First-principles data

According to r2SCAN meta-GGA, YSc2Pt2In3 in Amm2, no. 38 has an average volume of yttrium atoms by Bader partitioning of 14.9 Å³, an average volume of scandium atoms by Bader partitioning of 11.4 Å³, an average volume of platinum atoms by Bader partitioning of 27.1 Å³ and an average volume of indium atoms by Bader partitioning of 26.1 Å³. At the r2SCAN+rVV10 level, SrAg2Sb2 in I4/mmm shows a real permittivity ε′ at 633 nm of 0.93 and an imaginary part of the relative permittivity at 633 nm of 10.